Calculated properties

| formula | system | theory | remark | Rh 3d5/2 core-electron binding energy (CEBE) from E<sub>F</sub> on a scale anchored to one measured line [eV] | XPS chemical shift of Rh 3d5/2 from the substrate component [eV] |
|---|---|---|---|---|---|
| bare Rh(111) | surface Rh atom (bonded to 9 Rh, and to W of the adsorbate; level with the adsorbate-free surface's top heavy atom) beside reacted W(CO)6 (split into C4O4W (on Rh) and 2 × CO (on Rh)), coverage 1.01 per nm² | RPBE ΔSCF on r2SCAN+rVV10 geometries | its lab check passed, but had no case like this; other products may be lower | 307.11 | -0.11 |